First-principles data

Rh3Cu5 in Cmmm
functional: DFT (LDA)
density of states N(E) averaged over approximately E_F ± 0.4 eV: 1.131 states/eV per atom
max. atomic spin moment m_s: 0.025 μB

Fe2NiAl3 in P4/mmm, Cd_Al (next to 6 Al and 8 Fe), 1 in 12
functional: PBEsol+SOC
density of states N(E) averaged over approximately E_F ± 0.4 eV: 0.827 states/eV per atom
total magnetization of the cell: 4.364 μB
max. atomic spin moment m_s: 0.592 μB
maximum absolute m_orb over all atomic sites: 0.033 μB

Cu2AsSe2S in Cmc2_1
functional: HSE12
calculated electronic band gap: 0.00 eV

Ti3Fe5RuSi2Ge in Cm
functional: BEEF-vdW
bulk modulus K: 222 GPa

Li2Ba2SbBi in P-6m2, (11-20) surface, 9.8 Å film
functional: DFT-PBEsol
CBM depth below vacuum: 2.50 eV

Mg2PdZn5 in I4/mmm
functional: MS-PBEl
density of states N(E) averaged over approximately E_F ± 0.4 eV: 0.310 states/eV per atom

CdHgOSe(100) in Pca2_1, 13.4 Å film
functional: DFT-PBEsol
ionisation energy: 5.44 eV

ZrTiV2Mo4N8 in C2/m
functional: DFT-PBEsol
volume: 9.7 Å^3/atom

MoGe2O6(001) in C2/c, 10.6 Å film
functional: DFT-r2SCAN
surface formation energy: 0.65 J m-2

CaCrMnP2 in I-4m2, Na substituting for Ca, 1 in 5
functional: DFT-r2SCAN
remark: doubtful: it includes the strain energy of another functional's geometry
ΔE_sub: 1.46 eV

AgAl5 in P3m1, Au_Ag (site 2 of 2), 1 in 8
functional: TM
density of states N(E) averaged over approximately E_F ± 0.4 eV: 0.370 states/eV per atom

RbCu2I3(001) in Pnma, 16.6 Å film
functional: DFT-HSE06
average nearest-neighbor distance ⟨d_NN⟩: 2.781 Å
geometric slab thickness excluding atomic radii: 17.73 Å
shortest interatomic distance: 2.511 Å

TiIrCoAl in F-43m
functional: PBEsol+DMFT
largest screened d-shell local moment in the paramagnetic phase: 0.700 μB
maximum equal-time d-shell moment: 1.544 μB

BaAlP2O8 in P-3m1, neutral O vacancy (4-fold site), 36-atom cell, from the pure elements
functional: DFT-HSE06
remark: doubtful: it includes the strain energy of another functional's geometry
defect formation enthalpy ΔH_f: -1.26 eV

zircon-type LuVO4 in I41/amd, W substituting for Lu, 1 in 6
functional: DFT-r2SCAN
total magnetization of the cell: 3 μB

MoGeO4 in I41md
functional: MS1
density of states N(E) averaged over approximately E_F ± 0.4 eV: 0.130 states/eV per atom
spin polarisation near the Fermi level: 96.37 %
max. atomic spin moment m_s: 1.763 μB